First-principles data

[PBE+D4] GaAl3B2As6 in Cm, neutral As vacancy (site 2 of 6), 36-atom cell, from the pure elements (remark: doubtful: it includes the strain energy of another functional's geometry): defect formation energy = 3.01 eV